Task: estimate the r2SCAN meta-GGA result for a Ga atom (neighbours O at 1.79, 1.85, 1.88 and 1.92 Å; nearest metal Ga at 3.09 Å; 2.33 Å from the defect) at interstitial H (charge +1; as a hydroxyl; nearest metals Zn at 2.2 Å, Ga at 2.3 Å, In at 2.4 Å, In at 2.6 Å and Zn at 2.7 Å) in InGaZnO4 in the amorphous state (remark: not checked against measurements; a learned potential made the glass; without the cell's charged background, about 0.2 eV higher per unit of positive charge; with the core hole its sign may differ).
Answer: initial-state Ga 1s core-level shift (CLS) from the mean Ga binding energy in the defect-free film 0.57 eV and defect-induced initial-state shift in the Ga 1s binding energy of the same atom 0.53 eV